[HISS] monoclinic hafnia (space group P2_1/c), O self-interstitial paired with an interstitial H atom, M_tot = 0 μ_B at q = +1, M_tot = 1 μ_B at q = 0, metastable state at q = 0 (remark: a lower electronic state was found; one charge is never the lowest (negative U); the host also self-traps holes; such barriers missed their lab check, and real ones can be far lower): classical activation energy for hole capture at charge 0, from the CC diagram = 0.00 eV
[r2SCAN meta-GGA] IGZO (InGaZnO4) (space group P2/m), O self-interstitial paired with an Al substitutional on Zn, ordered cations, spin moment of 0 μB in the +1 charge state and 1 μB in the 0 charge state, with the +1 state in a metastable geometry (remark: a lower electronic state was found; one charge is never the lowest (negative U); one vibration describes it poorly; from an extrapolated curve; such barriers missed their lab check, and real ones can be far lower): classical thermal barrier for electron capture from the 1D configuration-coordinate model, starting charge state +1 = 0.45 eV
[HSE06 hybrid DFT] corundum (aluminum oxide), interstitial H atom paired with a Ga substitutional on Al, M_tot = 0 μ_B at q = -1, M_tot = 1 μ_B at q = -2 (remark: from an extrapolated curve; such barriers missed their lab check, and real ones can be far lower): classical thermal barrier for electron capture from the 1D configuration-coordinate model, starting charge state -1 = 0.31 eV, Eb (Marcus), electron capture, q = -1 = 0.30 eV
[DD-r2SCAN] 4H-silicon carbide (space group P6_3mc), Si vacancy paired with a Sc substitutional on Si, first defect on the hexagonal (h) and second on the cubic (k) Si site, net magnetic moment 3 μB when the charge is -2 and 2 μB when it is -3 (remark: the same atoms are lower as another defect; the spin is unsure; the pair isn't bound at some charges; from an extrapolated curve; such barriers missed their lab check, and real ones can be far lower): classical thermal barrier for electron capture from the 1D configuration-coordinate model, starting charge state -2 = 0.05 eV
[r2SCAN meta-GGA] wurtzite aluminum nitride (space group P6_3mc), Co substitutional on Al, M_tot = 4 μ_B at q = 0, M_tot = 3 μ_B at q = -1 (remark: such barriers missed their lab check, and real ones can be far lower): classical activation energy for hole capture at charge -1, from the CC diagram = 0.75 eV, Marcus barrier for hole capture in charge state -1 = 0.70 eV
[DD-r2SCAN] alpha-gallium(III) nitride, N vacancy paired with a S substitutional on N, M_tot = 0 μ_B at q = +2, M_tot = 1 μ_B at q = +1 (remark: the pair isn't bound at some charges; from an extrapolated curve; such barriers missed their lab check, and real ones can be far lower): classical thermal barrier for electron capture from the 1D configuration-coordinate model, starting charge state +2 = 0.05 eV
[HISS] beta-Ga2O3 (space group C2/m), S on O's site next to a vacancy of O, on the O site with 3 Ga neighbours at a mean 1.91 Å and the O site with 4 Ga neighbours at a mean 2.01 Å, net spin 0 μB at charge +2 and 1 μB at charge +1, in a metastable form at charge +1 (remark: one charge is never the lowest (negative U); the host also self-traps holes; such barriers missed their lab check, and real ones can be far lower): classical activation energy for hole capture at charge +1, from the CC diagram = 2.26 eV
[r2SCAN meta-GGA] ordered Hf0.5Zr0.5O2 (space group Pc), interstitial H atom paired with a Mg substitutional on Hf, M_tot = 1 μ_B at q = 0, M_tot = 0 μ_B at q = -1, metastable state at q = 0 (remark: one charge is never the lowest (negative U); the host also self-traps holes; from an extrapolated curve; such barriers missed their lab check, and real ones can be far lower): classical activation energy for hole capture at charge -1, from the CC diagram = 0.24 eV, Marcus barrier for hole capture in charge state -1 = 0.28 eV